Computed values

* solid Zn(tmeda)ICl, crystal of discrete molecules packed in C2/c, 4 f.u. in the primitive cell: rev-vdW-DF2 crystal density 1.962 g/cm³, cell edge length parallel to the unique axis 7.229 angstrom
* diamond-cubic Ge, Au_Ge, total magnetization (μB): 0 for q = -1, 1 for q = -2: DD-r2SCAN (remark: the spin is unsure; such values missed their lab check) E_abs for electron photoemission to the conduction band from q = -2 (vertical) 0.18 eV, vertical emission energy for radiative hole capture at charge state -2 0.53 eV, E_opt (vertical), hole photoionization to the valence band from charge -1 0.67 eV